According to LDA, a 2D sheet of Hg6 S3 Se2 Te1 has a calculated minimum vertical band gap of 0.311 eV.